Crystal, Space group, Case, Functional, Remark, Result
SrPdSn3, I4mm, "neutral missing Sn atom (9-fold site), 25-atom host supercell", GGA-PBEsol, -, electronic density of states near the Fermi level (within about 0.4 eV) 0.372 states/eV per atom
Co2AlGe2, P-3m1, "neutral missing Al atom, supercell size: 30 atoms, reference: pure elements", BEEF-vdW, doubtful: it includes the strain energy of another functional's geometry, formation energy 1.90 eV
LaNiAgSi2, P4/nmm, "(100)-oriented surface, 6.3 Å slab", HSE, -, calculated band gap Eg 0.00 eV
Hg7STe6, I-4m2, "neutral missing Hg atom (site 1 of 4), 28-atom host supercell", SCAN+rVV10, "doubtful: the moment doesn't fit the electron count, so bands are partly filled on this k-mesh", net spin magnetization integrated over the cell 0.590 μB; largest local magnetic moment (spin contribution) 0.065 μB